{"formula": "amorphous In-Zn oxide (In:Zn = 2:1)", "case": "Zn atom (bonded to 4 O; to 5 O without the defect; 2.47 Å from the defect) at an O vacancy holding two H (charge +2; as one H on metal and a hydroxyl; the missing O was bonded to 1 In and 2 Zn; nearest metals Zn at 1.7 Å, In at 2.1 Å, Zn at 2.5 Å, In at 3.4 Å and In at 3.5 Å)", "xc": "r2SCAN", "remark": "not checked against measurements; a learned potential made the glass; without the cell's charged background, about 0.2 eV higher per unit of positive charge; with the core hole its sign may differ", "initial-state Zn 1s core-level binding energy shift relative to the Zn average in the defect-free film [eV]": 0.07, "initial-state contribution to the Zn 1s binding energy shift, referenced to the same atom with no defect present [eV]": 0.57}
{"formula": "non-crystalline Ga-Zn oxide of metal composition Ga:Zn = 1:2", "case": "Zn atom (bonded to 4 O; 3.47 Å from the defect) at an O vacancy holding one H (charge -1; as H on metal; the missing O was bonded to 1 Ga and 3 Zn; nearest metals Ga at 1.8 Å, Zn at 2.1 Å, Zn at 2.2 Å, Zn at 2.8 Å and Zn at 3.2 Å)", "xc": "r2SCAN", "remark": "not checked against measurements; a learned potential made the glass; metals trap two of the electrons, and in HSE06 such forms are almost never as stable as charge +1; without the cell's charged background, about 0.2 eV higher per unit of positive charge; with the core hole its sign may differ", "initial-state Zn 1s core-level binding energy shift relative to the Zn average in the defect-free film [eV]": 0.46, "initial-state contribution to the Zn 1s binding energy shift, referenced to the same atom with no defect present [eV]": 0.56}